Simulation summary

Formula & Space group & System & Theory & Result \\
\hline
AgCo₂Al₃ & P2/m, no. 10 & - & r²SCAN & D(E) averaged from about 0.2 eV below to about 0.2 eV above E_F 0.508 states/eV per atom \\
K₂PtH₆ & Fm3̄m, no. 225 & +2.4% isotropic strain within the (110) plane & PET-OMat-S (machine-learned potential) & volume 15.9 Å3/atom \\
α-AgGaO2 & R-3m & - & r²SCAN & c33 450.9 GPa; c44 14.62 GPa; Poisson's ratio ν_H in the Hill approximation 0.359 \\
Hf2As2S & P-3m1 & - & PET-OMat-S+D3(BJ) (machine-learned potential) & volume 20.8 Å3/atom \\
CuVSeTe & Pmm2 & - & DFT-LDA & net magnetization 0.00 μ_B/atom \\
ordered Hf₀.₅Ti₀.₅O₂ & C2/m, no. 12 & uniaxial strain ∥ [010]: -1.5% & GGA-PBEsol & volume 12.5 Å3/atom \\
tetragonal ZrOS & P4/nmm & +2% uniaxial strain along [110] & HSE06@PBE & calculated E_g 1.85 eV \\
HfGeSi₂Se₈ & P3m1, no. 156 & - & GGA-PBE & heat of formation -0.09 eV per atom \\
ordered Zr₀.₂₅Ti₀.₇₅O₂ & Cm, no. 8 & - & PET-OMAD-S+D3(BJ) (machine-learned potential) & volume 11.8 Å3/atom \\
Al2NP & P3m1 & -3% biaxial strain in the (0001) plane & B3LYP & calculated smallest direct gap 0.412 eV \\
NiAuAg₆In₄ & Cm, no. 8 & +1% isotropic strain within the (010) plane & GGA-PBEsol & D(E) averaged from about 0.4 eV below to about 0.4 eV above E_F 0.354 states/eV per atom; ΔE vs. the undeformed cell 1.368 meV per atom; mean biaxial stress (tension positive) 1.274 GPa \\
ordered Mg₀.₄Zn₀.₆S₀.₈Se₀.₂ & R3m, no. 160 & - & GGA-PBE & CBM effective mass 0.18 m_e \\